Calculated properties

Q: What does AM05 give for a Ga(Ge)^{0} center (site 5 of 5) in GaTi4Ge7 (space group C2) (48-atom cell)?
A: The density of states within about 0.4 eV of the Fermi energy is 0.306 states/eV per atom.